Relaxed structures from a DFT study of Zn on Hf's site near the interface of amorphous HfO2 on amorphous InGaZn4O7

They can include metastable forms and reference structures, such as a clean host or a free molecule. Learned potentials proposed many of the starting structures, and made any amorphous part.

A periodic cell (Ga11Hf39In11O157Zn45), relaxed in r2SCAN:
263
Lattice="11 0 0 0 11 0 0 0 26.5684" pbc="T T T"
O 4.358 8.573 0.179
O 10.956 7.11 0.496
O 2.96 6.458 0.605
O 9.719 9.479 0.818
In 1.439 2.465 0.877
O 6.722 8.964 0.945
Zn 7.332 7.109 1.049
Zn 0.189 10.734 1.012
O 6.167 5.536 1.266
Zn 2.821 8.314 1.431
Zn 5.869 1.793 1.452
O 1.265 4.455 1.45
In 7.986 10.494 1.511
O 1.821 9.896 1.628
O 5.132 10.975 1.552
Zn 4.404 5.999 1.927
O 10.849 1.522 2.028
Zn 10.16 7.899 2.128
Zn 3.295 0.005 2.216
O 7.796 1.418 2.226
O 2.606 1.818 2.509
Zn 5.527 9.113 2.54
O 5.419 3.218 2.651
O 8.898 4.091 2.662
Zn 6.922 4.381 2.665
O 8.42 7.214 2.745
Ga 9.285 2.323 2.752
O 4.229 7.765 2.883
Zn 1.449 5.133 3.204
O 3.432 5.382 3.584
O 0.1 6.475 3.645
O 7.048 9.944 3.586
Zn 0.962 1.786 3.75
In 3.715 3.184 3.75
O 10.234 9.131 3.909
In 9.056 5.671 4.11
O 3.974 10.529 4.069
Zn 5.776 0.198 4.403
O 1.69 3.489 4.446
Zn 8.195 8.617 4.391
O 9.923 1.832 4.503
O 7.104 4.842 4.612
Ga 3.612 7.008 4.579
O 2.174 8.308 4.605
Zn 10.104 10.893 4.72
Ga 0.382 7.919 4.768
O 4.998 2.014 5.061
O 1.239 0.255 5.153
Ga 2.708 9.983 5.216
Zn 6.352 3.321 5.438
O 8.295 7.157 5.662
O 5.04 7.325 5.706
Zn 1.04 4.621 5.937
O 10.05 4.911 5.872
Zn 9.543 3.018 6.099
Zn 6.545 6.101 6.078
O 8.916 10.374 6.156
O 2.359 6.033 6.256
O 5.992 10.799 6.408
O 0.088 7.897 6.591
Ga 1.151 1.28 6.723
O 7.752 2.37 6.74
Zn 5.376 8.933 6.709
Zn 4.646 1.259 6.795
O 5.381 4.454 6.863
O 3.244 9.426 6.941
Ga 7.679 0.452 6.967
O 0.418 2.928 6.97
In 9.493 6.512 7.337
Zn 3.725 5.24 7.404
Zn 10.186 9.513 7.412
O 2.833 1.068 7.467
Zn 1.989 7.623 7.544
O 0.113 0.219 7.822
O 7.675 5.446 7.95
O 6.374 8.277 8.301
In 6.612 3.573 8.403
O 5.224 1.966 8.534
Ga 2.622 10.383 8.542
O 7.687 0.211 8.779
Zn 0.627 3.821 8.77
O 2.604 4.083 8.825
O 10.679 5.519 8.812
O 3.524 6.848 8.764
O 9.416 8.333 8.806
O 1.452 8.979 8.952
Zn 3.288 2.294 9.228
Zn 4.646 8.316 9.354
In 6.76 6.399 9.548
Zn 5.762 0.459 9.597
Ga 0.205 0.858 9.563
O 4.188 10.186 9.647
In 7.742 9.301 9.819
O 2.017 0.678 9.901
O 10.749 2.553 9.964
O 5.375 4.839 9.966
In 3.303 5.461 10.341
O 7.395 3.014 10.431
In 10.925 8.878 10.423
O 10.032 10.857 10.526
Zn 8.265 1.248 10.617
Ga 10.24 5.815 10.551
O 6.121 7.985 10.779
O 8.374 6.044 10.919
O 3.978 2.081 11.075
O 6.863 10.891 11.118
Zn 5.578 3.241 11.296
O 0.472 7.025 11.262
O 8.957 8.784 11.562
In 3.319 10.971 11.588
Zn 8.327 4.198 11.738
O 10.33 4.482 11.849
Zn 10.685 2.571 11.938
O 3.697 6.957 11.928
O 2.246 4.625 11.97
O 1.526 9.824 12.033
Zn 2.104 8.019 12.334
Ga 5.204 7.949 12.376
Zn 2.66 2.731 12.468
Zn 9.303 10.48 12.459
O 9.082 1.474 12.587
Zn 8.29 7.289 12.587
O 4.618 9.648 12.734
O 5.054 4.031 12.98
Zn 0.605 5.671 13.017
Zn 6.28 10.775 12.977
O 0.977 1.858 13.215
Zn 3.49 5.3 13.344
O 6.4 7.004 13.44
O 3.615 0.969 13.487
O 6.452 1.663 13.536
O 8.012 4.05 13.645
Zn 1.004 10.834 13.743
O 9.627 6.562 13.813
O 1.491 7.327 13.998
O 7.29 9.498 14.049
Ga 8.195 2.206 14.108
Zn 6.291 4.992 14.101
O 10.156 10.007 14.152
Hf 4.79 2.373 14.483
O 2.935 3.398 14.503
Zn 10.7 8.085 14.476
O 0.388 4.736 14.724
Zn 3.96 10.458 14.906
O 3.736 6.071 15.036
Hf 0.955 2.859 15.097
O 9.691 2.982 15.248
Hf 9.37 5.06 15.213
O 2.056 10.103 15.22
Hf 6.652 7.845 15.385
O 7.377 5.803 15.55
O 4.59 8.651 15.51
Hf 8.556 10.141 15.56
O 7.979 1.134 15.793
O 5.386 3.89 15.798
Hf 2.598 7.693 15.841
O 4.923 0.983 15.937
O 8.637 8.124 15.929
O 0.2 1.205 16.036
O 0.568 8.287 16.29
Hf 3.419 4.68 16.537
O 6.689 9.749 16.702
O 2.039 3.224 16.805
O 9.774 5.893 16.988
Hf 0.999 10.476 17.008
O 5.843 7.022 17.064
O 9.818 10.176 17.08
Hf 9.467 2.024 17.204
O 2.415 6.224 17.175
O 8.174 3.736 17.354
Hf 6.625 5.075 17.361
Hf 6.22 0.743 17.458
Hf 10.1 7.827 17.579
O 3.019 8.829 17.573
O 2.27 0.681 17.791
Hf 4.959 8.727 17.814
O 10.664 3.442 18.085
O 4.746 4.702 18.18
O 8.071 0.894 18.475
O 10.754 0.948 18.517
Hf 1.405 2.269 18.614
O 5.198 10.543 18.634
O 8.63 8.632 18.742
O 5.852 2.273 18.82
O 7.687 5.961 18.835
O 0.302 9.268 18.765
Hf 9.519 4.944 19.004
O 0.05 6.579 19.085
O 2.325 4.083 19.276
Hf 9.516 10.539 19.424
O 3.38 1.762 19.735
O 5.581 7.834 19.657
Hf 4.354 3.597 19.857
O 8.662 3.462 20.151
Hf 1.57 5.668 20.186
Hf 7.667 7.709 20.245
Zn 4.365 10.863 20.34
Hf 7.21 1.986 20.432
O 2.627 7.492 20.547
Hf 1.273 8.998 20.465
O 2.47 10.536 20.464
O 0.762 2.132 20.606
O 10.804 4.669 20.742
O 9 1.005 20.842
O 8.873 6.37 21.033
O 8.67 9.378 21.027
O 5.958 3.563 21.088
O 3.654 5.19 21.144
O 10.993 10.483 21.069
O 6.09 0.466 21.195
O 3.37 2.083 21.201
Hf 10.045 2.691 21.5
Hf 4.633 7.405 21.474
Hf 1.659 0.804 21.845
O 4.474 9.398 21.848
O 0.032 8.002 21.976
O 6.684 8.224 22.1
O 1.331 5.872 22.301
Hf 10.112 5.919 22.509
O 5.888 5.999 22.463
O 7.757 2.508 22.585
Hf 9.77 9.865 22.675
Hf 6.109 10.169 22.736
O 10.886 1.199 22.933
O 1.772 9.697 22.896
O 1.777 3.309 23.049
Hf 6.526 4.137 22.988
Hf 3.007 4.759 23.075
O 10.236 3.903 23.151
O 3.559 7.16 23.242
Hf 1.545 7.693 23.394
O 8.075 10.76 23.397
O 8.23 5.449 23.552
O 8.916 8.134 23.622
O 2.438 1.013 23.749
O 4.627 3.549 23.657
Hf 7.083 7.175 23.943
O 5.595 0.621 24.177
Hf 0.515 2.503 24.477
O 10.992 6.703 24.464
O 5.807 8.832 24.518
Hf 7.74 1.423 24.559
O 10.792 9.644 24.594
O 2.487 5.678 24.838
Hf 4.009 1.955 24.896
O 7.153 3.466 24.949
Zn 9.09 4.08 24.885
Hf 1.829 10.427 24.886
O 9.506 2.017 25.041
O 5.606 6.056 25.116
O 2.208 8.436 25.198
Hf 3.951 7.175 25.39
O 2.344 2.916 25.642
Hf 9.868 8.098 25.556
O 10.916 4.106 25.718
O 3.61 0.048 25.792
O 8.12 7.179 25.835
O 0.81 0.84 26.014
Hf 5.462 10.158 26.117
O 7.236 0.311 26.218
Zn 5.912 4.395 26.206
O 5.073 2.619 26.427
Hf 1.097 5.617 26.363

A periodic cell (Ga11Hf39In11O157Zn45, charge -2), relaxed in r2SCAN:
263
Lattice="11 0 0 0 11 0 0 0 26.5684" pbc="T T T"
O 4.356 8.622 0.253
O 10.966 7.141 0.544
O 2.949 6.506 0.688
In 1.418 2.512 0.847
O 9.714 9.51 0.85
O 6.758 8.98 0.934
Zn 0.183 10.763 1.029
Zn 7.333 7.118 1.073
O 6.17 5.558 1.317
Zn 5.895 1.81 1.405
O 1.279 4.48 1.484
Zn 2.81 8.352 1.481
In 7.983 10.532 1.529
O 5.157 10.997 1.559
O 1.815 9.939 1.666
O 10.84 1.564 2.032
Zn 4.418 6.042 1.963
Zn 10.159 7.943 2.147
Zn 3.313 0.061 2.169
O 7.797 1.453 2.273
O 2.606 1.865 2.478
Zn 5.526 9.145 2.501
O 5.42 3.225 2.622
O 8.894 4.128 2.685
Zn 6.917 4.388 2.691
Ga 9.288 2.362 2.77
O 8.425 7.254 2.768
O 4.254 7.799 2.932
Zn 1.474 5.18 3.219
O 3.45 5.415 3.624
O 7.053 9.975 3.574
Zn 0.977 1.833 3.715
In 3.724 3.211 3.729
O 0.111 6.504 3.663
O 10.243 9.174 3.909
O 3.98 10.597 4.038
In 9.045 5.717 4.118
Zn 5.787 0.24 4.37
Zn 8.195 8.674 4.405
O 9.938 1.879 4.516
O 1.707 3.521 4.452
O 7.089 4.891 4.631
Ga 3.63 7.045 4.615
O 2.184 8.345 4.603
Zn 10.119 10.939 4.714
Ga 0.392 7.962 4.764
O 5.015 2.061 5.041
O 1.252 0.298 5.1
Ga 2.724 10.031 5.174
Zn 6.347 3.369 5.461
O 8.272 7.21 5.662
O 5.034 7.369 5.763
Zn 1.036 4.691 5.919
O 10.036 4.966 5.869
Zn 9.548 3.073 6.102
Zn 6.531 6.147 6.108
O 8.902 10.416 6.127
O 2.363 6.088 6.286
O 6.008 10.845 6.383
Ga 1.171 1.357 6.646
O 0.079 7.945 6.574
O 7.757 2.431 6.734
Zn 4.664 1.292 6.766
Zn 5.357 8.992 6.762
Ga 7.681 0.512 6.947
O 0.444 2.999 6.932
O 5.341 4.503 6.876
O 3.288 9.503 6.893
In 9.459 6.59 7.329
O 2.842 1.141 7.406
Zn 10.195 9.575 7.384
Zn 3.71 5.312 7.487
Zn 1.983 7.665 7.553
O 0.104 0.305 7.722
O 7.617 5.545 7.966
In 6.574 3.66 8.413
O 6.343 8.354 8.36
O 5.229 2.018 8.492
Ga 2.655 10.463 8.474
Zn 0.64 3.892 8.726
O 10.679 5.576 8.732
O 7.7 0.281 8.759
O 3.49 6.907 8.848
O 9.398 8.394 8.758
O 1.446 9.091 8.836
O 2.602 4.152 8.883
Zn 3.316 2.366 9.208
Ga 0.234 0.932 9.459
Zn 4.631 8.361 9.481
Zn 5.729 0.564 9.644
In 6.734 6.469 9.619
O 4.19 10.256 9.592
O 2.04 0.78 9.839
O 10.676 2.606 9.82
In 7.7 9.354 9.814
O 5.343 4.898 10.013
In 10.953 8.946 10.34
Zn 8.257 1.363 10.446
O 7.364 3.131 10.394
O 10.099 10.883 10.396
In 3.286 5.517 10.456
Ga 10.278 5.918 10.471
O 8.428 6.123 10.879
O 6.053 8.002 10.872
O 4.091 2.098 11.023
O 0.541 7.103 11.083
O 6.891 10.997 11.1
Zn 5.576 3.368 11.372
O 8.938 8.865 11.501
In 3.319 10.981 11.539
Zn 8.407 4.27 11.643
O 10.411 4.548 11.717
Zn 10.755 2.627 11.792
O 1.574 9.78 11.907
O 2.28 4.588 12.065
O 3.708 6.911 12.065
Zn 2.064 7.953 12.216
O 9.063 1.607 12.305
Zn 9.394 10.634 12.259
Zn 2.753 2.659 12.395
Zn 8.303 7.394 12.574
Ga 5.156 7.952 12.611
O 4.706 9.742 12.571
O 1.02 1.791 12.949
Zn 6.347 10.816 12.957
O 5.118 4.033 13.149
Zn 0.519 5.476 13.087
O 3.708 0.934 13.442
O 6.549 7.011 13.417
O 8.158 4.101 13.549
Zn 3.447 5.103 13.628
Zn 1.048 10.841 13.694
O 6.53 1.652 13.775
O 9.591 6.628 13.846
O 1.403 7.11 13.813
Ga 8.275 2.279 13.922
O 10.221 9.959 13.859
Zn 6.454 5.066 14.008
O 7.186 9.599 14.218
O 2.934 3.188 14.372
Zn 10.741 8.111 14.372
O 10.921 4.241 14.603
Zn 4.067 10.265 14.633
Hf 4.796 2.24 14.706
O 4.505 8.198 14.688
O 2.174 9.691 14.88
Hf 1.115 2.665 14.969
O 9.393 1.518 15.166
Hf 9.264 5.215 15.332
Hf 8.736 10.338 15.343
O 3.114 5.738 15.436
Hf 2.592 7.688 15.486
Hf 6.506 7.831 15.531
O 1.023 0.83 15.612
O 7.272 5.87 15.607
O 4.752 0.673 15.994
O 5.115 3.767 16.039
O 8.485 8.314 16.018
O 8.21 3.693 16.2
O 0.656 7.957 16.191
O 7.518 0.526 16.438
O 10.229 9.974 16.588
O 1.828 3.298 16.762
O 5.91 9.158 16.945
Hf 1.284 10.254 16.866
O 5.414 6.655 16.992
O 9.82 5.998 17.075
Hf 3.388 4.647 17.169
O 2.907 8.833 17.204
Hf 8.718 2.031 17.301
Hf 6.624 4.749 17.414
Hf 10.048 8.005 17.456
Hf 5.878 0.154 17.699
O 2.062 0.667 18.089
O 10.271 3.513 18.124
O 10.284 1.015 18.204
Hf 4.555 8.077 18.187
O 2.923 6.278 18.253
O 7.339 3.023 18.408
Hf 0.944 2.317 18.473
O 4.92 4.401 18.504
O 7.726 5.885 18.734
O 0.24 9.392 18.652
O 8.631 8.714 18.77
O 7.664 0.507 18.858
O 5.05 1.667 18.903
O 4.833 9.949 18.954
O 2.373 3.832 19.112
Hf 9.582 5.124 19.217
O 0.216 6.814 19.267
Zn 3.598 0.312 19.512
Hf 9.438 10.588 19.536
O 5.638 7.474 19.833
Hf 4.235 3.211 20.076
Hf 1.871 5.674 20.051
Hf 7.674 7.745 20.283
Hf 7.274 2.021 20.392
Hf 1.04 8.752 20.372
O 2.318 10.23 20.444
O 0.725 1.991 20.459
O 8.709 3.709 20.499
O 2.719 7.542 20.623
O 0.018 4.676 20.72
O 9.087 1.156 20.814
O 3.296 1.702 21.034
O 8.986 6.438 20.96
O 5.921 3.462 21.115
O 8.594 9.431 21.111
O 10.924 10.378 21.067
O 3.536 4.964 21.16
O 6.261 0.546 21.269
Hf 10.165 2.748 21.524
Hf 4.673 7.553 21.666
Hf 1.714 0.637 21.785
O 10.972 7.998 22.077
O 6.701 8.232 22.138
O 4.457 9.429 22.11
O 1.378 5.95 22.338
Hf 10.215 5.914 22.491
O 5.857 6.002 22.589
O 7.776 2.499 22.674
Hf 6.146 10.272 22.668
Hf 9.788 9.869 22.772
O 10.931 1.196 22.902
O 1.782 3.339 23.031
Hf 6.565 4.127 22.977
O 1.728 9.725 22.979
Hf 3.004 4.783 23.13
O 10.315 3.939 23.191
O 3.546 7.12 23.335
Hf 1.557 7.728 23.443
O 8.284 5.486 23.498
O 8.142 10.796 23.483
O 4.651 3.556 23.663
O 8.884 8.199 23.722
O 2.408 1.024 23.764
Hf 7.088 7.17 24.01
O 5.628 0.624 24.212
Hf 0.567 2.489 24.449
O 0.001 6.714 24.502
Hf 7.775 1.471 24.569
O 5.824 8.779 24.608
O 10.796 9.663 24.674
Hf 4.03 1.951 24.86
Zn 9.135 4.117 24.885
O 2.514 5.669 24.939
Hf 1.847 10.45 24.937
O 9.551 2.048 25.044
O 7.193 3.543 24.976
O 5.611 6.09 25.229
O 2.216 8.449 25.252
Hf 3.964 7.203 25.467
O 2.376 2.909 25.628
Hf 9.866 8.102 25.6
O 3.633 0.059 25.805
O 10.965 4.096 25.758
O 8.16 7.1 25.885
O 0.819 0.859 26.05
Hf 5.496 10.168 26.094
Zn 5.914 4.411 26.228
O 7.229 0.377 26.27
O 5.084 2.636 26.403
Hf 1.098 5.643 26.395

A periodic cell (Ga11Hf39In11O157Zn45), relaxed in HSE06:
263
Lattice="11 0 0 0 11 0 0 0 26.5684" pbc="T T T"
O 4.361 8.574 0.151
O 10.952 7.11 0.486
O 2.955 6.464 0.586
O 9.717 9.484 0.82
In 1.449 2.47 0.871
O 6.726 8.965 0.93
Zn 7.33 7.101 1.037
Zn 0.191 10.744 1.004
O 6.157 5.533 1.264
Zn 5.867 1.786 1.436
O 1.273 4.457 1.434
Zn 2.821 8.329 1.392
In 7.982 10.491 1.485
O 5.12 10.97 1.535
O 1.822 9.904 1.621
Zn 4.393 6.011 1.913
O 10.861 1.54 2.016
Zn 10.16 7.891 2.126
Zn 3.288 0.017 2.227
O 7.815 1.401 2.202
O 2.605 1.833 2.503
Zn 5.528 9.13 2.517
O 5.413 3.201 2.647
Ga 9.289 2.317 2.736
O 8.887 4.08 2.671
Zn 6.907 4.378 2.667
O 8.426 7.193 2.74
O 4.223 7.784 2.856
Zn 1.454 5.13 3.192
O 3.437 5.396 3.584
O 7.044 9.936 3.579
In 3.718 3.187 3.743
O 0.096 6.462 3.655
Zn 0.963 1.797 3.75
O 10.236 9.117 3.918
In 9.051 5.654 4.109
O 3.96 10.53 4.08
Zn 5.763 0.18 4.421
O 1.703 3.497 4.436
Zn 8.195 8.586 4.351
O 9.925 1.825 4.483
Ga 3.631 7.037 4.541
O 7.097 4.836 4.607
O 2.171 8.297 4.627
Zn 10.1 10.885 4.725
Ga 0.377 7.901 4.777
O 4.982 2.032 5.066
O 1.24 0.257 5.161
Ga 2.698 9.978 5.226
Zn 6.347 3.325 5.464
O 8.292 7.141 5.655
O 5.038 7.34 5.683
Zn 1.029 4.604 5.938
O 10.035 4.897 5.865
Zn 9.543 3 6.091
Zn 6.533 6.102 6.059
O 8.924 10.406 6.175
O 2.328 6.008 6.302
O 5.992 10.807 6.414
O 0.065 7.884 6.592
Ga 1.154 1.265 6.738
Zn 5.361 8.932 6.729
Zn 4.641 1.269 6.8
O 7.747 2.369 6.752
O 5.388 4.468 6.883
O 3.243 9.432 6.946
Ga 7.671 0.458 6.981
O 0.415 2.908 6.97
In 9.483 6.491 7.328
Zn 3.712 5.231 7.424
Zn 10.17 9.505 7.412
O 2.833 1.059 7.476
Zn 1.974 7.597 7.562
O 0.138 0.195 7.84
O 7.678 5.442 7.975
O 6.36 8.271 8.318
In 6.607 3.581 8.415
O 5.232 1.972 8.54
Ga 2.619 10.372 8.553
O 7.682 0.195 8.786
Zn 0.621 3.813 8.776
O 10.663 5.51 8.81
O 3.522 6.837 8.791
O 9.399 8.329 8.808
O 2.602 4.071 8.855
O 1.453 8.965 8.962
Zn 3.291 2.28 9.241
Zn 4.641 8.306 9.381
Zn 5.758 0.446 9.59
Ga 0.222 0.839 9.576
In 6.763 6.395 9.556
O 4.185 10.18 9.654
In 7.734 9.295 9.825
O 2.029 0.666 9.909
O 10.763 2.53 9.97
O 5.378 4.845 9.973
O 7.389 3.019 10.432
In 3.312 5.452 10.352
In 10.905 8.863 10.398
Ga 10.231 5.815 10.546
O 10.058 10.836 10.537
Zn 8.25 1.25 10.629
O 6.129 7.968 10.785
O 8.371 6.039 10.92
O 3.979 2.066 11.089
O 6.867 10.887 11.117
Zn 5.569 3.24 11.296
O 0.448 7.034 11.255
O 8.948 8.783 11.551
In 3.329 10.966 11.602
Zn 8.333 4.197 11.741
O 10.332 4.48 11.835
Zn 10.691 2.567 11.942
O 3.7 6.963 11.926
O 2.259 4.633 11.974
O 1.555 9.834 12.049
Zn 2.097 8.017 12.334
Ga 5.206 7.947 12.377
Zn 2.668 2.738 12.482
Zn 9.316 10.471 12.456
O 9.082 1.476 12.585
Zn 8.295 7.287 12.584
O 4.633 9.647 12.721
O 5.059 4.027 12.988
Zn 0.586 5.676 13.021
Zn 6.283 10.774 12.979
O 0.986 1.867 13.225
Zn 3.498 5.304 13.349
O 6.398 7.015 13.45
O 3.634 0.967 13.499
O 6.463 1.661 13.557
O 8.016 4.049 13.651
Zn 1.017 10.829 13.746
O 9.628 6.562 13.818
O 1.49 7.33 14.001
Ga 8.203 2.207 14.111
Zn 6.297 4.994 14.11
O 7.302 9.504 14.061
O 10.16 10.01 14.153
Hf 4.798 2.376 14.486
O 2.942 3.397 14.517
Zn 10.702 8.084 14.49
O 0.381 4.731 14.723
O 3.735 6.078 15.041
Zn 3.952 10.478 14.953
Hf 0.953 2.862 15.104
Hf 9.369 5.063 15.221
O 2.053 10.109 15.24
O 9.69 2.988 15.255
Hf 6.658 7.858 15.387
O 4.595 8.66 15.527
O 7.383 5.813 15.555
Hf 8.564 10.143 15.567
O 7.994 1.135 15.797
O 5.391 3.903 15.796
Hf 2.597 7.694 15.851
O 8.646 8.13 15.931
O 4.932 0.998 15.951
O 0.193 1.214 16.043
O 0.574 8.291 16.302
Hf 3.422 4.682 16.532
O 6.698 9.753 16.702
O 2.037 3.232 16.806
O 9.775 5.9 16.993
Hf 0.986 10.485 17.017
O 5.854 7.028 17.065
O 9.822 10.169 17.09
Hf 9.465 2.033 17.208
O 2.42 6.22 17.173
O 8.177 3.748 17.358
Hf 6.629 5.086 17.361
Hf 6.227 0.739 17.467
Hf 10.104 7.832 17.587
O 3.03 8.811 17.583
O 2.258 0.687 17.792
Hf 4.964 8.72 17.815
O 10.663 3.445 18.088
O 4.753 4.698 18.174
O 8.073 0.896 18.474
O 10.749 0.952 18.514
Hf 1.403 2.278 18.609
O 5.204 10.533 18.631
O 5.855 2.266 18.829
O 7.69 5.966 18.837
O 8.64 8.636 18.751
O 0.303 9.274 18.776
Hf 9.518 4.947 19.004
O 0.049 6.578 19.087
O 2.331 4.087 19.271
Hf 9.518 10.543 19.426
O 3.376 1.776 19.744
O 5.587 7.827 19.661
Hf 4.354 3.602 19.853
O 8.663 3.465 20.153
Hf 1.572 5.671 20.179
Hf 7.671 7.71 20.244
Zn 4.372 10.863 20.335
Hf 7.21 1.992 20.437
Hf 1.278 9.01 20.475
O 2.473 10.546 20.471
O 0.763 2.138 20.6
O 2.62 7.495 20.553
O 10.805 4.672 20.737
O 9.001 1.014 20.836
O 8.877 6.373 21.028
O 8.661 9.388 21.028
O 5.957 3.57 21.083
O 3.648 5.192 21.137
O 10.989 10.486 21.072
O 6.093 0.469 21.196
O 3.364 2.09 21.178
Hf 10.048 2.691 21.493
Hf 4.636 7.411 21.475
Hf 1.657 0.815 21.839
O 4.485 9.396 21.847
O 0.029 8.004 21.975
O 6.685 8.216 22.095
O 1.327 5.875 22.293
Hf 10.115 5.911 22.495
O 5.877 6.003 22.471
O 7.745 2.509 22.581
Hf 9.766 9.855 22.673
Hf 6.125 10.166 22.728
O 10.893 1.212 22.926
O 1.767 9.694 22.885
Hf 6.523 4.142 22.979
O 1.777 3.314 23.056
O 10.232 3.904 23.139
Hf 3.004 4.764 23.067
O 3.551 7.156 23.237
Hf 1.538 7.692 23.388
O 8.081 10.766 23.396
O 8.227 5.454 23.536
O 8.908 8.148 23.631
O 2.441 1.012 23.736
O 4.622 3.558 23.653
Hf 7.082 7.174 23.943
O 5.603 0.623 24.166
Hf 7.735 1.429 24.548
Hf 0.513 2.506 24.475
O 10.987 6.707 24.453
O 5.823 8.842 24.503
O 10.8 9.637 24.586
O 2.479 5.683 24.827
Hf 4.007 1.954 24.881
O 7.152 3.473 24.934
Zn 9.088 4.079 24.87
Hf 1.832 10.43 24.869
O 9.501 2.026 25.031
O 5.604 6.069 25.114
O 2.207 8.44 25.183
Hf 3.943 7.174 25.375
Hf 9.867 8.098 25.549
O 2.345 2.906 25.641
O 10.917 4.109 25.707
O 3.615 0.046 25.764
O 8.129 7.167 25.828
O 0.815 0.841 26
Hf 5.464 10.16 26.102
O 7.232 0.314 26.207
Zn 5.907 4.397 26.194
O 5.074 2.616 26.408
Hf 1.093 5.618 26.35
